Calculated properties

## tetragonal CsZn4P3 in P4/mmm, uniaxial strain ∥ [001]: +1.2%
TPSS results
theoretical band gap: 0.26 eV